Simulation summary

Compound & Space group & Case & Functional & Remark & Result \\
\hline
Sc$_6$As$_3$TeSe$_2$ & C2/m, monoclinic & - & r²SCAN & - & theoretical density 5.057 g/cc; nearest-neighbor distance averaged over all atoms 2.700 angstrom; unit-cell edge length a 6.770 angstrom; cell parameter along the b axis 11.72 angstrom; unit-cell parameter c 6.841 angstrom; lattice parameter β (conventional cell) 109.3 degrees \\
GaFrO$_2$ & I$\bar{4}$2d, tetragonal & biaxially strained by -2.4% in the (001) plane & HSE06 & - & calculated E$_{gap}$ 4.6 eV \\
BiAu$_3$Na$_2$KSb & R3m, rhombohedral & - & r²SCAN & without LO-TO splitting & highest phonon wavenumber at q = 0 (without LO–TO splitting) 185 cm^-1 \\
InGa4P2Sb3 & R3m & at 4 GPa & PBEsol & - & cell volume per atom 25 Å³/atom \\